First-principles data

Hf2Fe3Si in P63/mmc / DFT (r2SCAN) / reflectivity (450 nm) 55 % / reflectivity (550 nm) 56 % / reflectivity (633 nm) 58 % / reflectivity (650 nm) 58 %
NdCoGe3 in I4mm / DFT (r2SCAN) / reflectivity (450 nm) 52 % / reflectivity (550 nm) 59 % / reflectivity (633 nm) 58 % / reflectivity (650 nm) 58 %
PdPt5B3 in C2/m / DFT (r2SCAN) / reflectivity (450 nm) 43 % / reflectivity (550 nm) 48 % / reflectivity (633 nm) 48 % / reflectivity (650 nm) 48 %
NbW2Cr in F-43m / DFT (r2SCAN) / reflectivity (450 nm) 59 % / reflectivity (550 nm) 56 % / reflectivity (633 nm) 55 % / reflectivity (650 nm) 55 %
Y3Mg3PdCuAg in P-6 / DFT (r2SCAN) / reflectivity (450 nm) 53 % / reflectivity (550 nm) 65 % / reflectivity (633 nm) 65 % / reflectivity (650 nm) 64 %
rhombohedral Sc8P3NS3 in No. 166 / DFT (r2SCAN) / reflectivity (450 nm) 31 % / reflectivity (550 nm) 26 % / reflectivity (633 nm) 25 % / reflectivity (650 nm) 26 %
orthorhombic PtTa2Ti in No. 40 / DFT (r2SCAN) / reflectivity (450 nm) 64 % / reflectivity (550 nm) 67 % / reflectivity (633 nm) 66 % / reflectivity (650 nm) 66 %
trigonal Zr4CSb2P in No. 164 / DFT (r2SCAN) / reflectivity (450 nm) 45 % / reflectivity (550 nm) 52 % / reflectivity (633 nm) 48 % / reflectivity (650 nm) 48 %
trigonal Ta3C2 in No. 164 / DFT (r2SCAN) / reflectivity (450 nm) 51 % / reflectivity (550 nm) 55 % / reflectivity (633 nm) 55 % / reflectivity (650 nm) 55 %
orthorhombic AlLa5 in No. 65 / DFT (r2SCAN) / reflectivity (450 nm) 70 % / reflectivity (550 nm) 73 % / reflectivity (633 nm) 71 % / reflectivity (650 nm) 72 %
monoclinic Ga2Pt4La3 in No. 12 / DFT (r2SCAN) / reflectivity (450 nm) 43 % / reflectivity (550 nm) 47 % / reflectivity (633 nm) 53 % / reflectivity (650 nm) 55 %
cubic GaAuAgSc in No. 216 / DFT (r2SCAN) / reflectivity (450 nm) 47 % / reflectivity (550 nm) 60 % / reflectivity (633 nm) 71 % / reflectivity (650 nm) 72 %
hexagonal InZnHf4C2 in No. 187 / DFT (r2SCAN) / reflectivity (450 nm) 41 % / reflectivity (550 nm) 39 % / reflectivity (633 nm) 48 % / reflectivity (650 nm) 50 %
orthorhombic Ta2LaN4 in No. 63 / DFT (r2SCAN) / reflectivity (450 nm) 33 % / reflectivity (550 nm) 32 % / reflectivity (633 nm) 31 % / reflectivity (650 nm) 30 %
hexagonal TlMgSm in No. 189 / DFT (r2SCAN) / reflectivity (450 nm) 53 % / reflectivity (550 nm) 61 % / reflectivity (633 nm) 57 % / reflectivity (650 nm) 57 %
Sc3CuZn2 in Cmmm / DFT (r2SCAN) / reflectivity (450 nm) 43 % / reflectivity (550 nm) 44 % / reflectivity (633 nm) 45 % / reflectivity (650 nm) 46 %
monoclinic Ga2CuPt8 in No. 12 / DFT (r2SCAN) / reflectivity (450 nm) 57 % / reflectivity (550 nm) 64 % / reflectivity (633 nm) 67 % / reflectivity (650 nm) 67 %
tetragonal Rh4HfY3 in No. 123 / DFT (r2SCAN) / reflectivity (450 nm) 33 % / reflectivity (550 nm) 41 % / reflectivity (633 nm) 52 % / reflectivity (650 nm) 54 %
orthorhombic SnCu2Sc2 in No. 65 / DFT (r2SCAN) / reflectivity (450 nm) 44 % / reflectivity (550 nm) 50 % / reflectivity (633 nm) 52 % / reflectivity (650 nm) 52 %
hexagonal Al4Au6La in No. 187 / DFT (r2SCAN) / reflectivity (450 nm) 56 % / reflectivity (550 nm) 60 % / reflectivity (633 nm) 65 % / reflectivity (650 nm) 65 %
Mo2MnFe3 in P63/mmc / DFT (r2SCAN) / reflectivity (450 nm) 61 % / reflectivity (550 nm) 61 % / reflectivity (633 nm) 63 % / reflectivity (650 nm) 63 %
cubic Au4Li15 in No. 220 / DFT (r2SCAN) / reflectivity (450 nm) 87 % / reflectivity (550 nm) 83 % / reflectivity (633 nm) 80 % / reflectivity (650 nm) 80 %
D022 Ni3Ta in No. 139 / DFT (r2SCAN) / reflectivity (450 nm) 59 % / reflectivity (550 nm) 56 % / reflectivity (633 nm) 54 % / reflectivity (650 nm) 53 %
rhombohedral W6SrS8 in No. 148 / DFT (r2SCAN) / reflectivity (450 nm) 40 % / reflectivity (550 nm) 39 % / reflectivity (633 nm) 35 % / reflectivity (650 nm) 34 %
monoclinic HfYLa2P4 in No. 10 / DFT (r2SCAN) / reflectivity (450 nm) 38 % / reflectivity (550 nm) 36 % / reflectivity (633 nm) 35 % / reflectivity (650 nm) 34 %
Rh2SnSb in Pmn21 / DFT (r2SCAN) / reflectivity (450 nm) 47 % / reflectivity (550 nm) 52 % / reflectivity (633 nm) 54 % / reflectivity (650 nm) 54 %
monoclinic Y6Te2S in No. 12 / r2SCAN+rVV10 / reflectivity (450 nm) 37 % / reflectivity (550 nm) 46 % / reflectivity (633 nm) 49 % / reflectivity (650 nm) 49 %
cubic Ru2TaHf in No. 225 / DFT (r2SCAN) / reflectivity (450 nm) 52 % / reflectivity (550 nm) 49 % / reflectivity (633 nm) 44 % / reflectivity (650 nm) 43 %
Ba3Rh2Hg2 in C2/m / DFT (r2SCAN) / reflectivity (450 nm) 45 % / reflectivity (550 nm) 48 % / reflectivity (633 nm) 49 % / reflectivity (650 nm) 48 %
SrYPt2P2 in P-3m1 / DFT (r2SCAN) / reflectivity (450 nm) 30 % / reflectivity (550 nm) 42 % / reflectivity (633 nm) 50 % / reflectivity (650 nm) 52 %
Sc6InGa2 in Immm / DFT (r2SCAN) / reflectivity (450 nm) 46 % / reflectivity (550 nm) 50 % / reflectivity (633 nm) 55 % / reflectivity (650 nm) 56 %
Sr2Pd4In5 in Fmmm / DFT (r2SCAN) / reflectivity (450 nm) 47 % / reflectivity (550 nm) 57 % / reflectivity (633 nm) 61 % / reflectivity (650 nm) 62 %